Computed values

single C atom on free-standing graphene with a six-atom, one-ring hole whose 6 edge atoms are each terminated by one H
functional: r²SCAN+rVV10
remark: r2SCAN+rVV10 missed the one such barrier measured; a lower site may be missing; only between two bound sites, not for getting free; leaving the opening costs more; changing places with one of the sheet's atoms may be far easier
energy barrier for passing through the sheet from the landing site: 1.83 eV

gallium zinc oxide (amorphous, 1 Ga per 5 Zn), Zn atom (bonded to 4 O; to 5 O without the defect; 3.42 Å from the defect) at interstitial H (charge -1; as a hydroxyl; nearest metals Zn at 2.3 Å, Zn at 2.5 Å, Zn at 2.8 Å, Zn at 3.0 Å and Zn at 3.4 Å)
functional: r2SCAN
remark: such values missed their lab check; a learned potential made the glass; metals trap two of the electrons, and in HSE06 such forms are almost never as stable as charge +1; includes a lasting rearrangement of the glass
QCC C_Q for Zn-67: -20.0 MHz
quadrupolar asymmetry: 0.72

AlN, complex of a silicon-for-aluminum substitution and an aluminum-site vacancy, charge 0, spin 1, about C1 symmetry, nucleus: Si with 4 N at 1.69 to 1.80 Å, part of the defect, 5.01 Å from the atom with the most spin
functional: PBEsol on HSE06 geometries
remark: the isotropic part lacks core polarization
²⁹Si isotropic hyperfine coupling constant: 0.61 MHz
anisotropic ²⁹Si hyperfine constant b (A∥ = a + 2b): -0.21 MHz

cubic OsAl in Pm3̄m, freestanding nanowire (growth direction [110], diameter 0.57 nm), modeled as a periodic Al₄Os₄ cell of 8 atoms
functional: RPBE on rescaled r²SCAN geometries
remark: this method missed its lab check on elements' work functions; partly reconstructed from the ideal cut; counted from a Fermi level inside its gap
work function: 4.21 eV

indium gallium oxide (amorphous, 1 In per 1 Ga), O atom (bonded to 3 In and 1 Ga; to 3 In without the defect; 2.34 Å from the defect) at an O vacancy holding one H (charge +1; as H on metal; the missing O was bonded to 2 In and 1 Ga; nearest metals Ga at 1.7 Å, In at 2.2 Å, In at 2.3 Å, In at 3.6 Å and In at 3.7 Å)
functional: r2SCAN
remark: such values missed their lab check; a learned potential made the glass
¹⁷O NMR quadrupolar coupling parameter C_Q: 2.64 MHz
quadrupolar asymmetry: 0.58

adsorbed Nb monomer at a type-B step (triangular microfacet) on Pd(111)
functional: transition-state theory on RPBE with PBEsol's prefactor
remark: the same calculation in r2SCAN+rVV10 missed its lab check on barriers; the adatom is metastable, as it's lower once it enters or rearranges the surface; the slab's magnetism may be an artefact; the prefactor is assumed, and may be tenfold off
hopping rate per path along the step edge, at its foot, at 25 °C: 7.7e+08 s⁻¹
hopping rate per path along the step edge, at its foot, at 100 °C: 4.3e+09 s⁻¹
hopping rate per path along the step edge, at its foot, at 250 °C: 3e+10 s⁻¹
hopping rate per path along the step edge, at its foot, at 400 °C: 9e+10 s⁻¹

pristine Ta(110) surface, reaction BCl3 → BCl2* + Cl* (dissociative adsorption), cell cross-section 1.23 nm² parallel to the surface
functional: rev-vdW-DF2//r²SCAN+rVV10
remark: r2SCAN+rVV10 missed its lab check on barriers
activation energy from the adsorbed state: 0.08 eV
energy of the transition state above the separated reactants: -2.10 eV
activation energy for the back reaction: 1.27 eV

Ta4N3 in I4/mmm, Cd on Ta's site, vacancy-ordered rock-salt structure, the lowest of the inequivalent sites
functional: r2SCAN
remark: not checked against measurements; the ideal crystal is unstable in this method
Cd impurity formation energy, referenced to bulk Cd and bulk Ta: 2.91 eV

Ga7AlAs8 in F-43m, Zn on Al's site, an ordered alloy
functional: DD-RSH-CAM + a hydrogenic model with r²SCAN's band mass
remark: spin-orbit coupling matters here, and is left out; this method missed its lab check
charge-state transition level (0/-) referenced to the VBM: 0.04 eV
charge-state transition level (0/-) under the CBM: 1.67 eV

Cl transfer from adsorbed SiClF to the Mo/Si-terminated tetragonal MoSi₂(110) surface to give SiF* and Cl*
functional: rev-vdW-DF2
breaking Si-Cl bond distance at the TS: 2.79 Å
magnitude of the TS imaginary frequency with the slab atoms held fixed: 105 cm^-1
Bader charge on the adsorbate in the transition state (net): -0.75 e
ZPVE correction to the forward barrier height: -0.02 eV

the product complex of the gas-phase abstraction Ru(CH2CHCHCH2)(PhEt) + O → Ru(cyclo[C(CHCH3)CHCHCHCHCH])(CH2CHCHCH2) + OH, triplet; PhEt: ethylbenzene
functional: PW6B95-D3(BJ)//ωB97X-D3(BJ)
remark: not checked against measurements
ΔH(298 K) relative to separated reactants: -250.0 kJ/mol

a-CaMgSi₂O₆, reaction Mg-O + NH3 → Mg-NH2 + H-O of one molecule with one Mg-O bond, at one 2.01 Å bond picked for a low transition state, with the attacked Mg bonded to 4 O, and the leaving O to 1 Si, 2 Mg and 1 Ca at angles of 87°, 113° and 126° to the bond
functional: rev-vdW-DF2 on r²SCAN+rVV10 geometries
remark: the same calculation in r2SCAN+rVV10 missed its lab check on reaction energies; a learned potential made the glass; other bonds change too; the search is unsure in glasses with a metal
overall reaction energy from the free gas molecule and guest-free glass to the product (negative if downhill): 0.43 eV

gaseous PtS2, name: platinum disulfide
functional: binary-encounter-Bethe (BEB) theory on G0W0 levels//ωB97X-D3(BJ)
remark: not checked against measurements; spin-contaminated
total cross section for ionization by electron impact at 10 eV: 0.0479 Å²
total cross section for ionization by electron impact at 12 eV: 1.04 Å²
total cross section for ionization by electron impact at 15 eV: 3.21 Å²
total cross section for ionization by electron impact at 20 eV: 6.48 Å²
total cross section for ionization by electron impact at 30 eV: 10.6 Å²
total cross section for ionization by electron impact at 50 eV: 13.5 Å²

the reaction SiCl4* → SiCl3* + Cl* on Si-terminated Mo3Si(110) precovered with 3.7 N(CH3)2 per nm², 1.35 nm² cell
functional: optB88-vdW//rev-vdW-DF2
remark: the same calculation in rev-vdW-DF2 missed its lab check on clean surfaces' barriers; the search may have missed a lower arrangement of the layer; DFT didn't follow the whole path; the clean surface's value is doubtful
change in transition-state energy from the clean surface, with both energies relative to the gas: 0.89 eV

fluorinated wurtzite ZnO(10-10), with 11.9 F per nm², ligand transfer F* + TiBr4 → Br* + TiFBr3, which hands Br to a top Zn atom (originally bonded to 4 F and 1 O), 1.34 nm² cell
functional: transition-state theory on rev-vdW-DF2//r²SCAN+rVV10
remark: r2SCAN+rVV10 missed its lab check on barriers; a higher saddle may lie on the way; a lower path may exist; the barrier may be largely the molecule's release from another site; the surface is metastable, as it has a lower form
log10 of the reaction rate per free site (s⁻¹) from the gas at 1 Torr and 350 °C: 3.8

rutile SnO2 in P42/mnm, C on O's site, charge +3, spin 1/2, about C1 symmetry, nucleus: Sn with 5 O at 2.00 to 2.04 Å, 2.81 Å from the atom with the most spin
functional: HSE06
remark: this charge is never the stable one; a lower, rearranged state exists; the isotropic part lacks core polarization
¹¹⁹Sn isotropic hyperfine parameter: -332 MHz
¹¹⁹Sn dipolar hyperfine coupling T (A∥ = a_iso + 2T): -36.7 MHz

cubic ScAl in Pm3̄m, freestanding nanowire (growth direction [100], diameter 0.76 nm), wire stoichiometry Al₄Sc₄, 8 atoms in the 1D unit cell, temperature 300 K, axial current flow
functional: r2SCAN
remark: not checked against measurements; magnetic here, unlike the bulk, perhaps spuriously; a lower magnetic state may have been missed
ballistic conductance: 2.36 G₀
specific ballistic conductance Gb/A: 0.403 ×10¹⁵ S/m²
ballistic conductance per unit area relative to bulk: 1.06
relative conductivity σ/σ_bulk (constant-τ approximation, same τ for both): 0.743
majority-spin fraction of the ballistic conductance: 58 %

CuAu-type In₀.₅Ga₀.₅As, complex of a silicon-for-gallium substitution and a zinc-for-gallium substitution, In and Ga in alternate (001) planes (the real alloy is mostly random), charge 0, Cs symmetry, local vibrational mode: the highest of 3
functional: RPBE at r²SCAN's lattice
harmonic wavenumber for a supercell of 64 lattice sites with single-k-point sampling: 373 cm^-1

rutile TiO₂, palladium-for-titanium substitution, charge +1, spin 1/2, about C1 symmetry, nucleus: O with 3 Ti at 1.92 to 2.05 Å, 2.76 Å from the atom with the most spin, mean of 2 alike
functional: DD-PBE0 on HSE06 geometries
remark: a lower, rearranged state exists
isotropic ¹⁷O hyperfine constant A_iso: -2.49 MHz
uniaxial hyperfine constant b of the oxygen-17 nucleus (A∥ = a + 2b): -4.38 MHz
¹⁷O nuclear quadrupole coupling e²Qq/h: 1.33 MHz
atomic spin population (Voronoi partitioning): 0.024 electrons

argutite (GeO₂), gold at an interstitial site, ground-state configuration along the migration path
functional: r2SCAN
remark: not checked against measurements
P_min (q = +1, EF at VBM), lowest principal value of the elastic dipole tensor Pij (P > 0 for expansion): 32.5 eV
middle of the three eigenvalues of the elastic dipole P, charge state q = +1, Fermi level pinned at the VBM, P > 0 for expansion: 41.2 eV
largest elastic dipole eigenvalue at charge +1, Fermi energy at the valence-band maximum (positive if the lattice expands): 42.6 eV

holmium-doped HfO₂, monoclinic P21/c polymorph, 12.5% cation-site substitution, 3.12% of O sites vacant as compensation, zero stress, one Hf₂₈Ho₄O₆₂ special quasirandom structure (SQS)
functional: r²SCAN+rVV10
Bader charge of Ho (average): 2.20 e
Bader charge of Hf (average): 2.71 e
Bader charge of O (average): -1.37 e

H interstitial defect near the Al₂O₃–In₀.₅Ga₀.₅As(110) interface, 8.0 Å into the In0.5Ga0.5As from interface 2, the lower (110) face of In0.5Ga0.5As against Al2O3, bonded to 1 As at charge +1, bonded to 1 Ga at charge -1
functional: HSE06
remark: one site in one model; a metastable level; its depth differs with its charge; this method missed its lab check; includes rebonding
ΔQ (0/-1): 15.5 amu^½ Å

amorphous ZrO2, reaction Zr-O + H2S → Zr-SH + H-O of one molecule with one Zr-O bond, at one 2.01 Å bond picked for a low transition state, with the attacked Zr bonded to 6 O, and the leaving O to 3 Zr at angles of 99° and 151° to the bond, with the molecule beside it, before it reacts
functional: r²SCAN+rVV10
remark: a learned potential made the glass; other bonds change too
distance between the attacked Zr and the leaving O: 2.06 Å
interatomic distance from the attacked Zr center to the S of the reacting molecule: 3.37 Å
r(S_mol···H_transferred): 1.34 Å
distance of the transferred hydrogen atom from the leaving oxygen atom: 3.42 Å

cubic HfN in Fm3̄m, shear plane (111), shear direction [112̄], remaining stresses zero
functional: PBEsol
remark: past the first instability in r2SCAN
true shear stress τ at γ = 28%: 40.9 GPa
true shear stress τ at γ = 31.5%: 42.6 GPa
true shear stress τ at γ = 35%: 44.0 GPa
true shear stress τ at γ = 38.5%: 45.1 GPa
true shear stress τ at γ = 42%: 45.3 GPa
true shear stress τ at γ = 45.5%: 45.0 GPa

Pd_3 on Mo(110)-(2×1)-O (0.5 ML, threefold hollow sites), lowest-energy structure found, surface reactions included
functional: r²SCAN+rVV10
remark: this method missed its lab check; it reacts with the surface, and a lower structure may well be missing
−E_form per atom of the adsorbed cluster, relative to isolated adatoms (positive = stable): 0.28 eV
binding energy per atom relative to free atoms (positive = bound): 4.23 eV

In-Ga-Zn oxide (amorphous, 1:3:6 metal atomic ratio), Zn atom (bonded to 4 O; 3.75 Å from the defect) at an O vacancy with one H 4.2 Å away (charge -1; as H on metal; the missing O was bonded to 1 Ga and 3 Zn; the metals nearest to the vacant site are Zn at 1.4 Å, Zn at 1.4 Å, Zn at 1.6 Å, Zn at 3.4 Å and Zn at 3.4 Å)
functional: r2SCAN
remark: not checked against measurements; a learned potential made the glass; metals trap two of the electrons, and in HSE06 such forms are almost never as stable as charge +1; without the cell's charged background, about 0.2 eV higher per unit of positive charge; with the core hole its sign may differ
initial-state zinc 1s core-electron binding energy minus its mean value in the film without defects: 0.26 eV
ΔEB(Zn 1s, initial state) with respect to the same site in the defect-free cell: 0.13 eV

homogeneous gas-phase protolytic reaction between VCl₄ and H₂O₂ producing V(OOH)Cl₃ and HCl
functional: PW6B95-D3(BJ)//ωB97X-D3(BJ)
remark: the same calculation in ωB97M-V missed its lab check on transition metals' reaction enthalpies
enthalpy of reaction at 298 K: -15.9 kJ/mol

amorphous Ga-Zn oxide (Ga:Zn = 5:1), Ga atom (with a share of the trapped electrons; neighbours O at 1.91, 1.92 and 1.98 Å; nearest metal Ga at 2.60 Å; 1.38 Å from the defect) at an O vacancy (charge 0; the missing O was bonded to 3 Ga; nearest metals Ga at 1.4 Å, Ga at 1.6 Å, Ga at 2.0 Å, Ga at 2.8 Å and Zn at 3.1 Å)
functional: r2SCAN
remark: a learned potential made the glass
increase in s-electron count within the atomic sphere relative to the same atom without the defect: 0.13

F at the fcc Au Σ5 (310)[001] symmetric tilt GB, solute concentration at the boundary of 1 atom/0.54 nm²
functional: PBEsol
remark: the same calculation in r2SCAN missed its lab check
E_seg at the most favorable segregation site, relative to a substitutional site in bulk Au (negative if bound): -0.38 eV

La-for-Zr substitution in the TiN(001)/a-ZrO₂/TiN(001) stack (excess O: 5.2 nm⁻²), 2.7 angstrom from the electrode's outer atomic plane at interface no. 1, bonding partners 1 N and 6 O, 8.6×10¹³ per square centimetre
functional: HSE06
remark: one site in one model
number of electrons transferred from the defect to the electrode (Bader): -0.37
Bader charge of the La atom: 2.18 e

near-interface N_O in an a-Al₂O₃/a-InGaZnO₄ stack, at a depth of 6.6 Å in amorphous InGaZnO₄ from interface 2, with 2 Ga, 1 In and 1 Zn nearest neighbors
functional: TASK
remark: one site in one model; includes a wider rearrangement of the stack; not converged with the cell's size; an unsure charge correction; the same calculation in HSE06 missed its lab check
thermodynamic transition level ε(+5/-1) relative to the valence band maximum of amorphous InGaZnO₄: 1.06 eV

tetragonal Os₂Al₃ in I4/mmm, complex of nitrogen at an interstitial site and an aluminum-site vacancy, V_Al on the 2a site
functional: PBEsol + defect scattering theory
remark: not checked against measurements; spin-orbit coupling would change it; only metastable, as the same atoms are lower as a pair
average residual resistivity per at.% over crystal directions, dilute limit: 75.2 μΩ cm per at.%